Simulation summary

Li₂ThSnBr₈ (space group P1̄) by r2SCAN+rVV10 -> Th 6d orbital occupancy per atom 2.1, Th 5f orbital occupancy per atom 0.6, occupied Th 5f band center relative to the valence band maximum -1.88 eV, Sn 5s orbital occupancy per atom 2.0, occupied Sn 5s band center relative to the valence band maximum -4.85 eV, Sn 5p orbital occupancy per atom 1.4